Simulation summary

At the hybrid DFT (HSE06) level, interstitial Au in zinc-blende BP [F-43m] (with the pure elements as reservoirs) (remark: a lower state may be missing; not checked against measurements) shows a ΔHf (EF = E_VBM + Eg/2) of 8.82 eV, an equilibrium charge state for a mid-gap Fermi level of 1 e, a defect formation energy of the +1 charge state for EF at the valence band edge of 7.84 eV and a defect formation energy of the 0 charge state for EF at the valence band edge of 9.29 eV.

At the rev-vdW-DF2 level, the reaction Rh(EtCp)(chd)* → Rh(cyclo[C(CHCH3)CHCHCHCH])(chd)* + H* on Rh(211) precovered with 7.9 NH per nm² (1.78 nm² cell, chd: 1,3-cyclohexadiene) (remark: this method missed its lab check on clean surfaces' barriers; it binds differently on the clean surface) shows a difference in gas-referenced transition-state energy between the covered and clean surfaces (covered − clean) of 3.33 eV.

At the PBEsol on r²SCAN geometries level, the recoil ejection of AlCl from the surface of (100)-oriented aluminum with 12.6 × 10¹⁴ chlorine atoms/cm² added to its bare surface (kick along the outward normal to the group fragment of 1 Al and 1 Cl as a whole with ligands that it shared with its neighbours, which has 4 Al-Al and 1 Cl-Al bonds to the surface and whose Al lies 3.74 Å below the highest atom, 1.27 nm² cell at 0 K) (remark: the same calculation in r2SCAN missed its lab check on differences between elements' cohesive energies) shows a frozen-atom removal energy (to take neutral fragment of 1 Al and 1 Cl far away with every atom frozen) of 3.66 eV.

At the PBEsol ΔSCF on HSE06 geometries level, an added Sn atom (bonded to 4 O at 2.09 to 2.44 Å; 6.7 Å into the amorphous InGaZn4O7 from the interface) at Sn on Zn's site with added H (charge +1; 6.2 Å into the amorphous InGaZn4O7 from the interface) in a stack of Al₂O₃ on InGaZn₄O₇ (both amorphous) (remark: atoms' shifts narrowly missed their lab check; one small model of the interface; includes a wider rearrangement of the stack) shows a Sn 3d5/2 core-electron binding energy (CEBE) relative to Ev of amorphous InGaZn₄O₇, after one-point calibration to experiment of 484.85 eV.

According to DD-r²SCAN, vanadium at the Sn position in rutile SnO₂ (N↑ − N↓ equivalent to 1 μB at q = 0 and 2 μB at q = -1) (remark: such values missed their lab check) has a vertical photoluminescence energy for electron capture at charge 0 of 0.06 eV, a Franck-Condon photoionization energy for electron release from charge -1 of 1.92 eV, a vertical emission energy for recombination of a valence band hole with the defect in charge state -1 of 2.06 eV and a vertical absorption energy for exciting a valence band electron to the defect at charge 0 of 3.93 eV.

At the r²SCAN+rVV10//rev-vdW-DF2 level, the reaction Pt(CH3)3Cp(g) + 16 N2O(g) → Pt(s) + 8 CO2(g) + 7 H2(g) + 16 N2(g) (remark: this method missed its lab check, putting depositions too far uphill) shows a reaction energy (electronic) of -38.03 eV, a ΔG at 200 °C with each gas at 1 bar of -48.82 eV, a ΔG at 300 °C with each gas at 1 bar of -50.68 eV and a ΔG at 400 °C with each gas at 1 bar of -52.58 eV.

According to r²SCAN on r²SCAN+rVV10 geometries, a C atom (bonded to H, O and C, and to N of the surface) of intact adsorbed MeCHO on amorphous Si₂N₂O surface bearing 1.7 NH₂, 3.4 OH and 3.4 NH nm⁻² (θ = 0.85 nm⁻²) (remark: one small patch, and a learned potential made the glass; the surface is metastable, as it has a lower form; at best metastable, as a reacted form is lower) has a ground-state Bader charge of C of 0.89 e, a Bader charge of C with the core hole (hole charge included) of -0.25 e and a screening electrons gained by the adsorbate with the core hole (Bader count, which overstates charge transfer) of 0.66.

At the DFT (r2SCAN) level, silicon diffusion in the W lattice (remark: this method missed its lab check) shows an activation energy of diffusion, Ea, with any defect formation energy included of 5.25 eV.

At the DFT (r2SCAN) level, an O atom (bonded to 1 In and 2 Ga; 3.99 Å from the defect) at an O vacancy with one H 4.3 Å away (charge +1; as H on metal; the missing O was bonded to 1 In and 2 Ga; the metals nearest to the vacant site are Ga at 1.9 Å, In at 2.0 Å, Ga at 2.3 Å, In at 2.9 Å and Ga at 3.5 Å) in amorphous In-Ga oxide (In:Ga = 1:2) (remark: not checked against measurements; a learned potential made the glass; without the cell's charged background, about 0.2 eV higher per unit of positive charge; with the core hole its sign may differ) shows a ΔEB(O 1s, initial state) with respect to the pristine-film O average of 0.16 eV and a ΔEB(O 1s, initial state) with respect to the same site in the defect-free cell of 0.00 eV.

At the RPBE//r²SCAN+rVV10 level, the reaction O-Ti(OEt)3* + H2O → O-Ti(OH)(OEt)2* + EtOH (co-reactant's ligand exchange; following O-H* + Ti(OEt)4 → O-Ti(OEt)3* + EtOH; the grafted Ti is bonded to one O and one OH of the surface) on hydroxylated anatase TiO₂(001) with 4.7×10¹⁴ cm⁻² terminal OH groups (cell cross-section 1.28 nm² parallel to the surface) (remark: not checked against measurements) shows a reactant adsorption energy (negative if bound) of 0.22 eV, a ΔE_rxn from the separated reactants to the separated products of -0.01 eV, a ΔE_rxn from the separated reactants to the adsorbed products, prior to desorption of -0.26 eV and a ΔE_des of the gaseous product of 0.24 eV.

According to r²SCAN+rVV10 on rev-vdW-DF2 geometries, an ordered monolayer of the thiol C6H5F9S (R-SH → RS* + H*, R = 1H,1H,2H,2H-perfluorohexyl, H* on a surface anion) on bare m-ZrO₂(1̄11) surface (molecules packed at 3.38 per nm², 3 to a cell) (remark: not checked against measurements; protons moved, so the layer isn't quite the equation's product) has an energy change per molecule on reaction of the gas with the uncoated surface (negative if energy is released) of -1.89 eV.

At the PBEsol ΔSCF on r²SCAN+rVV10 geometries level, a C atom (in C6H18N3V; bonded to 3 H and N; one of 6 alike) of the adsorbed product of the step Si-H* + V(NMe2)4 → Si-V(NMe2)3* + HNMe2 on Si(100)-(2×1), with one H on each dimer atom (coverage 0.85 per nm²) (remark: its lab check passed, but had no case like this; the product may have lower forms) shows an EB(C 1s) (adsorbate-free surface E_vac = 0, calibrated to one experimental line) of 290.57 eV.